B2 ZrRu (Pm-3m) by DFT (PBEsol) → ρ 9.452 g/cm^3, average nearest-neighbor distance 2.800 angstrom, cell length a 3.233 angstrom, ⟨d⟩ from the Zr site to its 8 NNs 2.800 angstrom [measured: a = 3.25 Å (CsCl type)]
trigonal Cd2SeTe (No. 156) by DFT (PBEsol) → ρ 5.745 g/cm^3, average nearest-neighbor distance 2.683 angstrom, cell length a 4.448 angstrom, c lattice constant 7.279 angstrom, minimum distance from Cd to any other atom 2.637 angstrom